DFT results

- diamond-structure Ge (Fd-3m) in which Mg replaces 1.56% of the atoms (N_Mg = 6.8×10²⁰ cm⁻³), periodic dopants in charge state q = 0, undoped lattice parameters from r2SCAN: r²SCAN (remark: not checked against measurements) calculated change in the band gap from the dopants' lattice strain alone -0.023 eV